| Formula | Symmetry | System | Method | Remark | Surface energy [J/m²] |
|---|---|---|---|---|---|
| (110) RhPt₂Pd₈ surface | C2/m, monoclinic | t_film = 11.2 Å | DFT-r2SCAN | - | 1.96 |
| (101̄0) FeGa₂Al₆ surface | P6̄2m, hexagonal | t_film = 12.1 Å | WC | doubtful: it includes the strain energy of another functional's geometry | 0.96 |
| (101) Ra₂TeH₂ surface | I4/mmm, tetragonal | t_film = 4.2 Å | DFT-r2SCAN | - | 0.43 |
| (001) chromium disilicide surface | Fddd, orthorhombic | t_film = 10.5 Å | LAK | doubtful: it includes the strain energy of another functional's geometry | 1.37 |
| Sc4BBr3Cl2 | C2/m | (010) surface, 7.2 Å film | TM | doubtful: it includes the strain energy of another functional's geometry | 1.04 |
| (101̄0) Y₂SnN surface | P6₃/mmc, hexagonal | t_film = 15.1 Å | DFT-PBEsol | - | 1.59 |
| MnFeNi2 | Pmmm | (110) surface, 4.0 Å film | MEAM (force field) | not the ground state; doubtful: the cells may differ in a second way, such as a distortion that only some of them made, so their differences needn't come from the stated change | 1.86 |
| (010) FeNi₅ surface | Cmmm, orthorhombic | t_film = 10.4 Å | DFT (LDA) | doubtful: it includes the strain energy of another functional's geometry | 3.15 |
| (101̄0) InBiO₂ surface | P6₃/mmc, hexagonal | t_film = 14.5 Å | PET-OMat-S (machine-learned potential) | - | 0.50 |
| (001) Ti₅C₄O surface | Immm, orthorhombic | t_film = 15.2 Å | DFT-PBEsol | - | 3.71 |
| (111) Ca₂Rh₆B surface | Fm3̄m, cubic | t_film = 9.3 Å | PET-OMAD-S (machine-learned potential) | - | 1.52 |
| (001) IrBiSe surface | P2₁3, cubic | t_film = 9.4 Å | DFT-r2SCAN | - | 0.95 |